First-principles data

We ran PBEsol on HSE06 geometries on a Zr-on-La substitution complexed with a N-on-O substitution in hexagonal lanthana (charge +1, spin 1/2, on the O site with 6 La at a mean 2.73 Å, about C1 symmetry, nucleus: La with 6 O at 2.36 to 2.76 Å and 1 N at 2.81 Å, 2.81 Å from the atom with the most spin) (remark: this charge is never the stable one) and found that its spin density integrated over the atom's Voronoi cell is 0.014 electrons.

We ran PBEsol on HSE06 geometries on Mg on Ga's site next to Zn on Ga's site in zinc-blende GaP (F-43m) (charge -1, spin 1/2, about Cs symmetry, nucleus: P with 3 Ga at 2.33 to 2.35 Å and 1 Mg at 2.48 Å, 4.05 Å from the atom with the most spin) (remark: probably depends on the cell's size) and found that its spin density integrated over the atom's Voronoi cell is 0.044 electrons.

We ran PBEsol on HSE06 geometries on substitutional N complexed with substitutional C in diamond-cubic germanium (at the measured lattice, charge -2, spin 1/2, about C1 symmetry, nucleus: Ge with 4 Ge at 2.46 to 2.52 Å, 5.59 Å from the atom with the most spin) (remark: probably depends on the cell's size) and found that its spin density integrated over the atom's Voronoi cell is 0.022 electrons.

We ran HSE06 on substitutional S complexed with substitutional Ga in diamond cubic silicon (charge 0, spin 1/2, about C3v symmetry, nucleus: Si with 4 Si at 2.36 to 2.37 Å, 5.88 Å from the atom with the most spin, mean of 6 alike) (remark: probably depends on the cell's size) and found that its spin density integrated over the atom's Voronoi cell is 0.008 electrons, its s-projected spin magnetization within the atom's PAW sphere is 0.002 electrons and its site-projected net spin of p character (PAW sphere) is 0.001 electrons.

When Zr on Hf's site next to interstitial O in HfO2 (Pca21) (charge -1, spin 1/2, about C1 symmetry, nucleus: Hf with 7 O at 2.05 to 2.22 Å, 2.07 Å from the atom with the most spin) is calculated with PBEsol on HSE06 geometries (remark: this charge is never the stable one; the electron may be partly the host's own), the spin density integrated over the atom's Voronoi cell is -0.006 electrons.

We ran HSE06 on interstitial Na complexed with a Sn-on-Si substitution in low quartz (silicon dioxide) (charge 0, spin 1/2, about C1 symmetry, nucleus: Si with 4 O at 1.60 to 1.63 Å, 3.11 Å from the atom with the most spin) and found that its spin density integrated over the atom's Voronoi cell is 0.000 electrons, its s-projected spin magnetization within the atom's PAW sphere is -0.001 electrons, its site-projected net spin of p character (PAW sphere) is -0.001 electrons and its d contribution to the site's PAW-sphere spin magnetisation is 0.001 electrons.

We ran r2SCAN on HSE06 geometries on an Au-on-Si substitution in 3C-silicon carbide (F-43m, cubic) (3C polytype, charge +1, spin 1, about C1 symmetry, nucleus: Si with 4 C at 1.87 to 1.88 Å, 1.87 Å from the atom with the most spin) (remark: the ground state is unsure) and found that its spin density integrated over the atom's Voronoi cell is 0.007 electrons.

When a vacancy of O next to interstitial H in ZrSiO4 (I41/amd) (charge -2, spin 1/2, about C1 symmetry, nucleus: Si with 4 O at 1.59 to 1.64 Å, 3.23 Å from the atom with the most spin) is calculated with DD-PBE0 on HSE06 geometries, the spin density integrated over the atom's Voronoi cell is 0.004 electrons.

When C on P's site next to a vacancy of P in zinc-blende InP (F-43m) (charge +1, spin 1/2, about Cs symmetry, nucleus: In with 3 P at 2.52 Å, 4.43 Å from the atom with the most spin, mean of 2 alike) is calculated with HSE06 (remark: this charge is never the stable one), the spin density integrated over the atom's Voronoi cell is 0.155 electrons, the s-projected spin magnetization within the atom's PAW sphere is 0.006 electrons, the site-projected net spin of p character (PAW sphere) is 0.066 electrons and the d contribution to the site's PAW-sphere spin magnetisation is 0.004 electrons.

When a Zn-on-Al substitution complexed with an Y-on-Al substitution in alpha-aluminum oxide (R-3c, rhombohedral) (charge +2, spin 3/2, about C1 symmetry, nucleus: O with 2 Al at 1.89 to 1.90 Å, 1 Zn at 2.05 Å and 1 Y at 2.12 Å, 2.61 Å from the atom with the most spin) is calculated with r2SCAN on HSE06 geometries (remark: the ground state is unsure), the spin density integrated over the atom's Voronoi cell is 0.234 electrons.

When a N-on-O substitution complexed with a Cu-on-Zn substitution in wurtzite zinc(II) oxide (charge +3, spin 1/2, about Cs symmetry, nucleus: Cu with 2 O at 1.81 Å and 1 N at 1.88 Å, part of the defect, 1.88 Å from the atom with the most spin) is calculated with HSE06 (remark: may be spin-contaminated), the spin density integrated over the atom's Voronoi cell is -0.477 electrons, the s-projected spin magnetization within the atom's PAW sphere is -0.008 electrons, the site-projected net spin of p character (PAW sphere) is 0.004 electrons and the d contribution to the site's PAW-sphere spin magnetisation is -0.466 electrons.

When substitutional Sn complexed with substitutional Mg in carbon (Fd-3m, cubic) (charge -1, spin 1/2, about C1 symmetry, nucleus: Mg with 9 C at 1.82 to 2.07 Å and 1 Sn at 2.30 Å, part of the defect, 1.82 Å from the atom with the most spin) is calculated with HSE06, the spin density integrated over the atom's Voronoi cell is 0.016 electrons, the s-projected spin magnetization within the atom's PAW sphere is -0.001 electrons and the d contribution to the site's PAW-sphere spin magnetisation is 0.014 electrons.

We ran HSE06 on a F-on-O substitution complexed with a F-on-O substitution in ordered Hf0.5Zr0.5O2 (Pc, monoclinic) (polar orthorhombic phase, Hf and Zr in alternate (001) planes, charge +1, spin 1/2, on the O site with 1 Hf and 2 Zr at a mean 2.11 Å and the O site with 2 Hf and 1 Zr at a mean 2.11 Å, about C1 symmetry, nucleus: Zr with 7 O at 2.06 to 2.26 Å, 3.42 Å from the atom with the most spin) (remark: this charge is never the stable one) and found that its spin density integrated over the atom's Voronoi cell is 0.019 electrons, its s-projected spin magnetization within the atom's PAW sphere is 0.004 electrons and its d contribution to the site's PAW-sphere spin magnetisation is 0.014 electrons.

We ran DD-PBE0 on HSE06 geometries on a Cl-on-O substitution in cubic yttria (Ia-3, cubic) (charge 0, spin 1/2, about C1 symmetry, nucleus: Y with 6 O at 2.23 to 2.37 Å, 3.54 Å from the atom with the most spin) and found that its spin density integrated over the atom's Voronoi cell is 0.140 electrons.

We ran r2SCAN on HSE06 geometries on a Ni-on-Hf substitution in zircon-type hafnium orthosilicate (charge 0, spin 1, about C1 symmetry, nucleus: Si with 4 O at 1.61 to 1.64 Å, 3.58 Å from the atom with the most spin) and found that its spin density integrated over the atom's Voronoi cell is 0.004 electrons.

We ran PBEsol on HSE06 geometries on a Tc-on-Sn substitution in rutile stannic oxide (charge +1, spin 1, about C2h symmetry, nucleus: Sn with 6 O at 2.05 to 2.13 Å, 3.2 Å from the atom with the most spin, mean of 2 alike) and found that its spin density integrated over the atom's Voronoi cell is 0.021 electrons.